r2SCAN on r2SCAN+rVV10 geometries run on amorphous GeSe₂ network, one CO2 molecule (remark: not checked against measurements; a learned potential made the glass; in some cells counted from a lower form of the glass) finished: solution energy at the most stable site (relative to the free gas, negative if bound, median of 5 cells) = -0.13 eV
r2SCAN on r2SCAN+rVV10 geometries run on amorphous MgAl₂O₄ network, one Kr atom (remark: not checked against measurements; a learned potential made the glass) finished: solution energy at the most stable site (relative to the free gas, negative if bound, median of 5 cells) = 2.44 eV
rev-vdW-DF2 on r2SCAN+rVV10 geometries run on standard-density a-SiO₂ network prepared by the bond-switch technique, one HCl molecule (remark: not checked against measurements; the glass is a bond-switching model) finished: solution energy at the most stable site (relative to the free gas, negative if bound, median of 5 cells) = -0.39 eV